Simulation summary

Calculations on a neutral La vacancy in La4Sb3 (space group I-43d) (28-atom cell, La-rich) with PBE+D4 (remark: doubtful: it includes the strain energy of another functional's geometry) yield a formation energy E_f of 2.19 eV.
Calculations on a Sb(Ge) center in GeSi3 (space group Amm2, No. 38) (+0.75% biaxial strain in the (11-20) plane, 1/8 doping) with GGA-PBEsol yield an a-axis length of 12.88 Å, a lattice parameter b of 3.882 Å, a cell length c of 6.756 Å, a mean distance between the dopant and its 4 nearest neighbours of 2.569 Å and a ΔV/V (per-atom volumes) of 0.577 %.
With HSE, we obtain for CdMgTe2 (space group R3m, No. 160) a computed bandgap energy of 2.05 eV.
With PET-OMat-S (machine-learned potential), we obtain for Cd2S4TeZn3 (space group R3m, No. 160) an incompressibility of 53 GPa.
With GGA-PBE, we obtain for Fe2Si2Y (100) (space group I4/mmm, No. 139) (film 7.8 angstroms in thickness) (remark: doubtful) a N(E) within ~0.2 eV of E_F of 1.220 states/eV per atom.
Calculations on the (11-20) surface of WC-type MoN (space group P-6m2) (8.5 Å film) with GGA-PBEsol yield a surface formation energy of 2.24 J/m2.
Calculations on H2Pd2Th (11-20) (space group P6/mmm, No. 191) (film 9.2 angstroms in thickness) with MACE-MPA-0 (machine-learned potential) yield a surface formation energy of 0.93 J/m2.
With PET-OMat-S (machine-learned potential), we obtain for a freestanding sheet of tungsten disulfide (WS2) a highest Γ-point phonon frequency of the simulation cell of 425.3 cm⁻¹.
With optB86b-vdW, we obtain for the (001) surface of Ru2Si (space group Pnma) (3.7 Å film) (remark: doubtful: it includes the strain energy of another functional's geometry) a surface formation energy of 2.75 J/m2.
With DFT-LDA, we obtain for a neutral Si vacancy in Hf3Si3N8 (space group R3) (28-atom cell, from the pure elements) (remark: doubtful: it includes the strain energy of another functional's geometry) a formation energy E_f of 6.95 eV.
Calculations on rocksalt niobium carbide (space group Fm-3m, No. 225) with r²SCAN yield a N(E) within ~0.2 eV of E_F of 0.357 states/eV per atom and a mean Fermi speed of 8.398 10⁵ m/s.
Calculations on ClILi2 (space group P4/mmm, No. 123) with GGA-PBEsol (remark: doubtful: the cell and its end members may not have kept one structure) yield a formation energy referenced to the Fm-3m phases of LiCl and LiI of 79.33 meV per atom.
Calculations on a Br(S) center in SSe3SnZr (space group P3m1, No. 156) (substituted fraction x = 1/4) with LAK yield a computed widest gap in the density of states around E_F of 0.752 eV and a computed E_gap (HOMO-LUMO) of 0.000 eV.
Calculations on CsCl-type HfRu (110) (film 9.1 angstroms in thickness) with r²SCAN (remark: doubtful: it includes the strain energy of another functional's geometry) yield a surface formation energy of 2.50 J/m2.
Calculations on rocksalt terbium monoselenide (110) (space group Fm-3m, No. 225) (film 4.1 angstroms in thickness) with GGA-PBEsol yield a WF of 2.77 eV.
Calculations on S2Se2TaW (space group P-6m2, No. 187) with GGA-PBE (remark: doubtful: the average over energy may be far from the value at the Fermi level itself, and can even change the other way) yield a N(E) within ~0.4 eV of E_F of 0.354 states/eV per atom.
Calculations on SSb4SeTe4 (space group Pm, No. 6) with GGA-PBE yield a ΔE_f of -0.15 eV per atom.
Calculations on a Se(C) center (site 1 of 2) in C2NTa6 (space group P312, No. 149) (substituted fraction x = 1/6) with SevenNet-0 (machine-learned potential) yield a substitution energy E_sub of 1.97 eV.
Calculations on a freestanding sheet of niobium disulfide (NbS2) (space group R-3m, No. 166) (2L) with PBE+D3(BJ) yield a mean nearest-neighbour distance of 2.468 Å, a thickness d from the bottommost to the topmost atom of 9.075 Å and an average interlayer spacing of 5.968 Å.
Calculations on a (101) slab of Sr-122 (SrFe2As2) (space group I4/mmm, No. 139) (film 7.4 angstroms in thickness) with PW91 (remark: doubtful) yield a N(E) within ~0.2 eV of E_F of 0.832 states/eV per atom.
With AM05, we obtain for an Al(Cd) center (site 1 of 2) in CdTe2Zn (space group P3m1, No. 156) (substituted fraction x = 1/8) (remark: doubtful: it includes the strain energy of another functional's geometry) a substitution energy E_sub of 0.98 eV.
Calculations on Si2C (space group C2221) with GGA-PBE yield an a-axis length of 7.146 Å, a lattice parameter b of 7.321 Å, a cell length c of 5.726 Å, a ρ_calc of 3.023 g/cc, a mean nearest-neighbour distance of 1.941 Å and a min. internuclear distance of 1.931 Å.
Calculations on AlB2-type lutetium diboride (11-20) (film 11.3 angstroms in thickness) with GGA-PBEsol yield a surface formation energy of 2.81 J/m2.
Calculations on GaIn3S2Se2 (space group Pm, No. 6) with GGA-PBE yield a computed widest gap in the density of states around E_F of 1.464 eV and a computed E_gap (HOMO-LUMO) of 1.464 eV.